Calculated properties

When trigonal Mg2AlSbSe5 in P3m1 is calculated with r2SCAN, the density is 4.47 g cm⁻³, the ΔE vs. competing phases is 32 meV per atom and the cohesive energy per atom is 3.46 eV per atom.

When tetragonal Cu6NbVSe8 in P-42m is calculated with r2SCAN, the density is 5.41 g cm⁻³, the ΔE vs. competing phases is 0 meV per atom and the cohesive energy per atom is 4.01 eV per atom.